Calculated properties

decomposition of surface-bound N₂H₄ to surface-bound NH₂NH and H on Ru(0001) with 11.8 coadsorbed O atoms per nm², surface cell area 1.02 nm²
functional: rev-vdW-DF2
remark: this method missed its lab check on clean surfaces' barriers
activation energy from the adsorbed reactant: 1.50 eV
transition-state energy relative to the separately adsorbed products: 1.42 eV
change in apparent activation energy relative to the clean surface, both measured from the gas phase: 0.94 eV